Calculated properties

With r2SCAN, we obtain for YPdCu [P-6m2] a volume per atom of 19.2 Å³ per atom.
Calculations on monoclinic GePZn [C2/m] with r2SCAN yield a volume per atom of 19.5 Å³ per atom.
Calculations on C14H14BrNO5 [P21] with r²SCAN+rVV10 yield a volume per atom of 9.7 Å³ per atom.
Calculations on orthorhombic GeIn3Sr2 [Pmm2] with r2SCAN yield a volume per atom of 30.6 Å³ per atom.